DFT results

formula & space group & system & method & remark & result & lab value \\
\hline
ZrNb$_3$C$_4$ & R$\bar{3}$m & - & LAK & - & density of electronic states g(E) within roughly 0.4 eV on either side of the Fermi level 0.312 states/eV per atom & - \\
γ-TiCu & P4/nmm & (110) surface, 8.8 Å film & DFT (r2SCAN) & - & density of electronic states g(E) within roughly 0.2 eV on either side of the Fermi level 0.714 states/eV per atom & - \\
orthorhombic barium orthosilicate & - & neutral missing Ba atom (v$_{\mathrm{Ba}}$) (20-fold site), vs. pure elements, 28 atoms/cell & BLYP+D3 & doubtful: it includes the strain energy of another functional's geometry & formation energy E$_f$ 9.1 eV & - \\
titanium dioxide(B) & - & (001) slab, 12.5 Å thick & DFT (PBEsol) & - & specific surface energy 0.6 J/m2 & TiO2 (rutile, P42/mnm): mean surface energy 2.2 J/m² (surface enthalpy) \\
B2 AlPd & Pm-3m & (110) surface, 8.6 Å film & DFT (PBE) & - & density of electronic states g(E) within roughly 0.2 eV on either side of the Fermi level 0.385 states/eV per atom & - \\
TiSi & Cmmm & (100) surface, 5.5 Å film & WC & - & vacuum work function 3.7 eV & - \\
Ti$_6$AlSiC$_4$ & P$\bar{6}$m2 & substitutional B impurity at the C site (B$_{\mathrm{C}}$) (site 1 of 2), sublattice concentration 1/16 & DFT (r2SCAN) & - & ΔE$_{sub}$ 1.5 eV & - \\
Ge$_2$BiSbS$_5$ & Cm & - & DFT (r2SCAN) & - & formation enthalpy -0.2 eV per atom & - \\
GaTa4Se8 & F-43m & (001) surface, 10.3 Å film & DFT (PBEsol) & - & specific surface energy 0.4 J/m2 & - \\
m-zirconia & - & (010) slab, 7.9 Å thick & HSE06@PBE & - & ionization energy 4.9 eV & - \\
Ge3Si & P63mc & (10-10) surface, 3.5 Å film, hydrogen-capped & r2SCAN+rVV10 & - & ionization energy 5.1 eV & - \\
Fe3Ni4 & R-3m & - & DFT (PBEsol) & - & formation enthalpy 0.0 eV per atom & - \\
LaNi$_2$As$_2$ & P4/nmm & (100) slab, 6.4 Å thick & DFT (PBE) & - & computed band gap 0.0 eV & - \\
CdSnS3 & R3m & sheet, 3 layers & PBE+D3(BJ) & - & density of electronic states g(E) within roughly 0.2 eV on either side of the Fermi level 0.262 states/eV per atom & - \\
SnSi$_2$CGe$_2$ & Imm2 & (010) slab, 7.8 Å thick & DFT (PBE) & - & specific surface energy 0.9 J/m2 & - \\
corderoite (Hg3S2Cl2) & I213 & Se substituting for Cl, 25% Se & DFT (LDA) & doubtful: the moment doesn't fit the electron count, so bands are partly filled on this k-mesh & total spin magnetic moment of the cell 0.568 Bohr magnetons; largest atomic spin magnetic moment 0.219 Bohr magnetons & - \\